Q: What does r2SCAN+rVV10 give for a free-standing (101) film of 6 cation layers cut from tetragonal (P42/nmc) Hf0.5Zr0.5O2 (indexed on a 3.6 × 3.6 × 5.2 Å cell, Hf and Zr in alternate planes, with 2 H2O taken up on each face, doped with 2 La for Hf and 1 O vacancy per 45 Å² cell, dopants in the outermost cation layer at the face with the higher vacuum level before doping) (remark: not checked against measurements; includes a lasting rearrangement of the host; sensitive to the arrangement of H)?
A: The mean change on doping in the bond vectors of cation layer 1 (counted from the face with the higher vacuum level before doping) is 0.68 Å, the mean change on doping in the bond vectors of cation layer 2 (counted from the face with the higher vacuum level before doping) is 0.39 Å, the mean change on doping in the bond vectors of cation layer 3 (counted from the face with the higher vacuum level before doping) is 0.11 Å, the mean change on doping in the bond vectors of cation layer 4 (counted from the face with the higher vacuum level before doping) is 0.04 Å, the mean change on doping in the bond vectors of cation layer 5 (counted from the face with the higher vacuum level before doping) is 0.01 Å and the mean change on doping in the bond vectors of cation layer 6 (counted from the face with the higher vacuum level before doping) is 0.01 Å.

Task: estimate the r2SCAN+rVV10 result for a free-standing (100) film of 6 cation layers cut from polar orthorhombic (Pca21) HfO2 (polar axis c, 1×2 cell, bare, doped with 2 N for O and 1 O vacancy per 51 Å² cell, dopants in the outermost cation layer) (remark: not checked against measurements; the doped film is only metastable).
Answer: mean change on doping in the bond vectors of cation layer 1 (counted from the face near the dopants) 0.65 Å, mean change on doping in the bond vectors of cation layer 2 (counted from the face near the dopants) 0.28 Å, mean change on doping in the bond vectors of cation layer 3 (counted from the face near the dopants) 0.11 Å, mean change on doping in the bond vectors of cation layer 4 (counted from the face near the dopants) 0.04 Å, mean change on doping in the bond vectors of cation layer 5 (counted from the face near the dopants) 0.02 Å and mean change on doping in the bond vectors of cation layer 6 (counted from the face near the dopants) 0.01 Å

Task: estimate the r2SCAN+rVV10 result for an unsupported (110) slab of rutile TiO2 (space group P42/mnm) containing 6 cation layers ((2×1) slab cell, clean, 1 Ba-for-Ti substitution and 1 V_O per 38 Å² surface unit cell, dopants at the slab centre) (remark: not checked against measurements).
Answer: mean change on doping in the bond vectors of cation layer 1 (counted from the surface, mean of both faces) 0.04 Å, mean change on doping in the bond vectors of cation layer 2 (counted from the surface, mean of both faces) 0.12 Å and mean change on doping in the bond vectors of cation layer 3 (counted from the surface, mean of both faces) 0.56 Å

Q: What does r2SCAN+rVV10 give for a substrate-free ZrO2 film 6 cation layers thick, cut parallel to the (101) plane of the tetragonal P42/nmc crystal (Miller indices based on a 3.6 × 3.6 × 5.2 Å unit cell, unpassivated, 2 Dy_Zr + 1 V_O per 45 Å² cell, Dy in the first subsurface cation layer) (remark: not checked against measurements)?
A: The mean change on doping in the bond vectors of cation layer 1 (counted from the face near the dopants) is 0.53 Å, the mean change on doping in the bond vectors of cation layer 2 (counted from the face near the dopants) is 0.31 Å, the mean change on doping in the bond vectors of cation layer 3 (counted from the face near the dopants) is 0.10 Å, the mean change on doping in the bond vectors of cation layer 4 (counted from the face near the dopants) is 0.04 Å, the mean change on doping in the bond vectors of cation layer 5 (counted from the face near the dopants) is 0.02 Å and the mean change on doping in the bond vectors of cation layer 6 (counted from the face near the dopants) is 0.01 Å.

Q: What does r2SCAN+rVV10 give for a substrate-free ZrO2 film 6 cation layers thick, cut parallel to the (101) plane of the tetragonal P42/nmc crystal (Miller indices referred to a 3.6 × 3.6 × 5.2 Å cell, clean surfaces, 1 Zn substituting for Zr and 1 O vacancy per 45 Å² cell, dopants in the central layers) (remark: not checked against measurements; the doped film is only metastable)?
A: The mean change on doping in the bond vectors of cation layer 1 (counted from the surface, mean of both faces) is 0.23 Å, the mean change on doping in the bond vectors of cation layer 2 (counted from the surface, mean of both faces) is 0.29 Å and the mean change on doping in the bond vectors of cation layer 3 (counted from the surface, mean of both faces) is 0.25 Å.

Q: What does r2SCAN+rVV10 give for an unsupported (110) slab of rutile SnO2 (space group P42/mnm) containing 6 cation layers (2×1 cell, bare, 2 Al on Sn sites and 1 O vacancy per 43 Å² cell, dopants in the outermost cation layer) (remark: not checked against measurements)?
A: The mean change on doping in the bond vectors of cation layer 1 (counted from the face near the dopants) is 0.55 Å, the mean change on doping in the bond vectors of cation layer 2 (counted from the face near the dopants) is 0.03 Å, the mean change on doping in the bond vectors of cation layer 3 (counted from the face near the dopants) is 0.02 Å, the mean change on doping in the bond vectors of cation layer 4 (counted from the face near the dopants) is 0.01 Å, the mean change on doping in the bond vectors of cation layer 5 (counted from the face near the dopants) is 0.00 Å and the mean change on doping in the bond vectors of cation layer 6 (counted from the face near the dopants) is 0.00 Å.

Task: estimate the r2SCAN+rVV10 result for an unsupported (110) slab of rutile TiO2 (space group P42/mnm) containing 6 cation layers ((2×1) slab cell, clean, 2 In-for-Ti substitution and 1 V_O per 38 Å² surface unit cell, dopants at the slab centre) (remark: not checked against measurements).
Answer: mean change on doping in the bond vectors of cation layer 1 (counted from the surface, mean of both faces) 0.03 Å, mean change on doping in the bond vectors of cation layer 2 (counted from the surface, mean of both faces) 0.06 Å and mean change on doping in the bond vectors of cation layer 3 (counted from the surface, mean of both faces) 0.36 Å

Q: What does r2SCAN+rVV10 give for a slab model of the monoclinic HfO2 (-111) surface (P21/c, free-standing, 6 cation layers) (adsorbate-free, 1 Mg substituted for Hf and 1 O removed per 44 Å² cell, Mg at the film center) (remark: not checked against measurements)?
A: The mean change on doping in the bond vectors of cation layer 1 (counted from the surface, mean of both faces) is 0.05 Å, the mean change on doping in the bond vectors of cation layer 2 (counted from the surface, mean of both faces) is 0.08 Å and the mean change on doping in the bond vectors of cation layer 3 (counted from the surface, mean of both faces) is 0.23 Å.

Q: What does r2SCAN+rVV10 give for a freestanding (100)-oriented Hf0.5Zr0.5O2 thin film 6 cation layers thick, cut from the ferroelectric orthorhombic Pca2_1 phase (polarization along c, Hf and Zr in alternating planes, 1×2 cell, clean surfaces, 2 Sm substituting for Hf and 1 O vacancy per 51 Å² cell, dopants in the central layers) (remark: not checked against measurements; the doped film is only metastable)?
A: The mean change on doping in the bond vectors of cation layer 1 (counted from the face with the higher vacuum level before doping) is 0.36 Å, the mean change on doping in the bond vectors of cation layer 2 (counted from the face with the higher vacuum level before doping) is 0.43 Å, the mean change on doping in the bond vectors of cation layer 3 (counted from the face with the higher vacuum level before doping) is 0.39 Å, the mean change on doping in the bond vectors of cation layer 4 (counted from the face with the higher vacuum level before doping) is 0.14 Å, the mean change on doping in the bond vectors of cation layer 5 (counted from the face with the higher vacuum level before doping) is 0.05 Å and the mean change on doping in the bond vectors of cation layer 6 (counted from the face with the higher vacuum level before doping) is 0.02 Å.

Task: estimate the r2SCAN+rVV10 result for a slab model of the monoclinic Hf0.5Zr0.5O2 (111) surface (P21/c, free-standing, 6 cation layers) (Hf and Zr in alternate planes, bare, doped with 2 N for O and 1 O vacancy per 49 Å² cell, dopants in the middle layers) (remark: not checked against measurements).
Answer: mean change on doping in the bond vectors of cation layer 1 (counted from the surface, mean of both faces) 0.03 Å, mean change on doping in the bond vectors of cation layer 2 (counted from the surface, mean of both faces) 0.07 Å and mean change on doping in the bond vectors of cation layer 3 (counted from the surface, mean of both faces) 0.27 Å

Q: What does r2SCAN+rVV10 give for a freestanding (100)-oriented Hf0.5Zr0.5O2 thin film 6 cation layers thick, cut from the ferroelectric orthorhombic Pca2_1 phase (polar axis ∥ c, Hf–Zr alternating planes, 1×2 cell, bare, 1 Ba on Hf and 1 V_O per 51 Å² cell, dopants one cation layer beneath the surface at the lower-vacuum-level face (as found before doping)) (remark: not checked against measurements; includes a lasting rearrangement of the host)?
A: The mean change on doping in the bond vectors of cation layer 1 (counted from the face with the higher vacuum level before doping) is 0.01 Å, the mean change on doping in the bond vectors of cation layer 2 (counted from the face with the higher vacuum level before doping) is 0.02 Å, the mean change on doping in the bond vectors of cation layer 3 (counted from the face with the higher vacuum level before doping) is 0.04 Å, the mean change on doping in the bond vectors of cation layer 4 (counted from the face with the higher vacuum level before doping) is 0.18 Å, the mean change on doping in the bond vectors of cation layer 5 (counted from the face with the higher vacuum level before doping) is 0.55 Å and the mean change on doping in the bond vectors of cation layer 6 (counted from the face with the higher vacuum level before doping) is 0.59 Å.

Q: What does r2SCAN+rVV10 give for a slab model of the monoclinic HfO2 (001) surface (P21/c, free-standing, 6 cation layers) (2×1 cell, bare, 2 Sc on Hf sites and 1 O vacancy per 53 Å² cell, dopants in the outermost cation layer) (remark: not checked against measurements)?
A: The mean change on doping in the bond vectors of cation layer 1 (counted from the face near the dopants) is 0.58 Å, the mean change on doping in the bond vectors of cation layer 2 (counted from the face near the dopants) is 0.11 Å, the mean change on doping in the bond vectors of cation layer 3 (counted from the face near the dopants) is 0.04 Å, the mean change on doping in the bond vectors of cation layer 4 (counted from the face near the dopants) is 0.02 Å, the mean change on doping in the bond vectors of cation layer 5 (counted from the face near the dopants) is 0.01 Å and the mean change on doping in the bond vectors of cation layer 6 (counted from the face near the dopants) is 0.01 Å.

Task: estimate the r2SCAN+rVV10 result for a slab model of the monoclinic ZrO2 (-111) surface (P21/c, free-standing, 6 cation layers) (unpassivated, 1 Al on Zr sites and 1 F on O sites per 44 Å² surface cell, dopants in the subsurface cation layer) (remark: not checked against measurements).
Answer: mean change on doping in the bond vectors of cation layer 1 (counted from the face near the dopants) 0.14 Å, mean change on doping in the bond vectors of cation layer 2 (counted from the face near the dopants) 0.23 Å, mean change on doping in the bond vectors of cation layer 3 (counted from the face near the dopants) 0.06 Å, mean change on doping in the bond vectors of cation layer 4 (counted from the face near the dopants) 0.03 Å, mean change on doping in the bond vectors of cation layer 5 (counted from the face near the dopants) 0.01 Å and mean change on doping in the bond vectors of cation layer 6 (counted from the face near the dopants) 0.01 Å

Q: What does r2SCAN+rVV10 give for a free-standing (110) film of 6 cation layers cut from rutile (P42/mnm) TiO2 (2×1 cell, bare, doped with 1 Y for Ti and 1 interstitial H per 38 Å² cell, dopants in the middle layers) (remark: not checked against measurements)?
A: The mean change on doping in the bond vectors of cation layer 1 (counted from the surface, mean of both faces) is 0.01 Å, the mean change on doping in the bond vectors of cation layer 2 (counted from the surface, mean of both faces) is 0.05 Å and the mean change on doping in the bond vectors of cation layer 3 (counted from the surface, mean of both faces) is 0.15 Å.